Calculated properties

C14H13O5P in P-1 by r²SCAN+rVV10 -> ⟨V_Bader⟩(C) 10.4 Å^3, ⟨V_Bader⟩(H) 5.4 Å^3, ⟨V_Bader⟩(P) 3.5 Å^3, ⟨V_Bader⟩(O) 17.6 Å^3
Mg6Co2In in Immm by r²SCAN -> ⟨V_Bader⟩(Mg) 8.3 Å^3, ⟨V_Bader⟩(Co) 37.2 Å^3, ⟨V_Bader⟩(In) 48.2 Å^3
C13H11NNiO6 in P-1 by r²SCAN+rVV10 -> ⟨V_Bader⟩(N) 13.3 Å^3, ⟨V_Bader⟩(H) 4.7 Å^3, ⟨V_Bader⟩(Ni) 8.8 Å^3, ⟨V_Bader⟩(C) 9.3 Å^3, ⟨V_Bader⟩(O) 15.7 Å^3
Sc3ZrIr4 in R-3m by r²SCAN -> ⟨V_Bader⟩(Sc) 9.6 Å^3, ⟨V_Bader⟩(Zr) 12.1 Å^3, ⟨V_Bader⟩(Ir) 23.8 Å^3
TlC3H2S in P-1 by r²SCAN -> ⟨V_Bader⟩(Tl) 32.2 Å^3, ⟨V_Bader⟩(C) 10.9 Å^3, ⟨V_Bader⟩(H) 5.7 Å^3, ⟨V_Bader⟩(S) 26.8 Å^3
C6H14CuN8O10 in P-1 by r²SCAN+rVV10 -> ⟨V_Bader⟩(Cu) 9.2 Å^3, ⟨V_Bader⟩(C) 5.6 Å^3, ⟨V_Bader⟩(O) 15.3 Å^3, ⟨V_Bader⟩(N) 12.5 Å^3, ⟨V_Bader⟩(H) 3.3 Å^3
MnV2TeO7 in P-1 by r²SCAN+U -> ⟨V_Bader⟩(Mn) 10.0 Å^3, ⟨V_Bader⟩(V) 7.6 Å^3, ⟨V_Bader⟩(Te) 19.3 Å^3, ⟨V_Bader⟩(O) 14.3 Å^3
C28H22CuF12N8OP2 in C2 by r²SCAN+rVV10 -> ⟨V_Bader⟩(Cu) 10.6 Å^3, ⟨V_Bader⟩(C) 10.3 Å^3, ⟨V_Bader⟩(P) 2.1 Å^3, ⟨V_Bader⟩(O) 18.3 Å^3, ⟨V_Bader⟩(N) 13.2 Å^3, ⟨V_Bader⟩(H) 5.6 Å^3
HfZrBiAs in P6_3mc by r²SCAN -> ⟨V_Bader⟩(Hf) 15.4 Å^3, ⟨V_Bader⟩(Zr) 15.7 Å^3, ⟨V_Bader⟩(Bi) 33.7 Å^3, ⟨V_Bader⟩(As) 26.3 Å^3
Rb2ThSnTe4 in P2/m by r²SCAN+rVV10 -> ⟨V_Bader⟩(Rb) 30.2 Å^3, ⟨V_Bader⟩(Th) 24.6 Å^3, ⟨V_Bader⟩(Sn) 26.4 Å^3, ⟨V_Bader⟩(Te) 50.0 Å^3
ZnVP2O7 in P-1 by r²SCAN+U -> ⟨V_Bader⟩(Zn) 10.1 Å^3, ⟨V_Bader⟩(V) 10.7 Å^3, ⟨V_Bader⟩(P) 2.7 Å^3, ⟨V_Bader⟩(O) 13.9 Å^3
Sr5Np5O19 in P1 by r²SCAN+U -> ⟨V_Bader⟩(Sr) 16.3 Å^3, ⟨V_Bader⟩(Np) 14.4 Å^3, ⟨V_Bader⟩(O) 14.1 Å^3
Mn2RuSn in I-4m2 by r²SCAN -> ⟨V_Bader⟩(Mn) 12.2 Å^3, ⟨V_Bader⟩(Ru) 19.0 Å^3, ⟨V_Bader⟩(Sn) 18.3 Å^3
Co2IrPd in P4/mmm by r²SCAN -> ⟨V_Bader⟩(Co) 10.3 Å^3, ⟨V_Bader⟩(Ir) 16.4 Å^3, ⟨V_Bader⟩(Pd) 15.6 Å^3
Rb2NaLiS2 in Ibam by r²SCAN+rVV10 -> ⟨V_Bader⟩(Rb) 28.7 Å^3, ⟨V_Bader⟩(Na) 9.1 Å^3, ⟨V_Bader⟩(Li) 3.9 Å^3, ⟨V_Bader⟩(S) 40.3 Å^3
La5CoSn2 in Pbam by r²SCAN -> ⟨V_Bader⟩(La) 27.6 Å^3, ⟨V_Bader⟩(Co) 29.4 Å^3, ⟨V_Bader⟩(Sn) 43.3 Å^3
melilite-type distrontium zinc disilicate by r²SCAN -> ⟨V_Bader⟩(Sr) 17.1 Å^3, ⟨V_Bader⟩(Zn) 10.6 Å^3, ⟨V_Bader⟩(Si) 2.9 Å^3, ⟨V_Bader⟩(O) 16.4 Å^3
CdS (cadmium monosulfide) in Pmmn by r²SCAN+rVV10 -> ⟨V_Bader⟩(Cd) 21.1 Å^3, ⟨V_Bader⟩(S) 31.4 Å^3
Mg2MnPd9 in P4/mmm by r²SCAN -> ⟨V_Bader⟩(Mg) 5.3 Å^3, ⟨V_Bader⟩(Mn) 10.8 Å^3, ⟨V_Bader⟩(Pd) 17.7 Å^3
Ba2Zn3Al in Cm by r²SCAN -> ⟨V_Bader⟩(Ba) 30.1 Å^3, ⟨V_Bader⟩(Zn) 27.1 Å^3, ⟨V_Bader⟩(Al) 23.2 Å^3
KCu2IBr2 in P2_1/m by r²SCAN+rVV10 -> ⟨V_Bader⟩(K) 22.1 Å^3, ⟨V_Bader⟩(Cu) 13.6 Å^3, ⟨V_Bader⟩(I) 43.0 Å^3, ⟨V_Bader⟩(Br) 35.2 Å^3
Fe(SeO3)F in P21/c by r²SCAN+U -> ⟨V_Bader⟩(Fe) 7.6 Å^3, ⟨V_Bader⟩(Se) 14.2 Å^3, ⟨V_Bader⟩(O) 14.2 Å^3, ⟨V_Bader⟩(F) 13.1 Å^3
Ag7BiSe6 in R3 by r²SCAN -> ⟨V_Bader⟩(Ag) 20.2 Å^3, ⟨V_Bader⟩(Bi) 22.9 Å^3, ⟨V_Bader⟩(Se) 27.8 Å^3
CoZr2S4 in Cm by r²SCAN -> ⟨V_Bader⟩(Co) 12.2 Å^3, ⟨V_Bader⟩(Zr) 12.6 Å^3, ⟨V_Bader⟩(S) 24.6 Å^3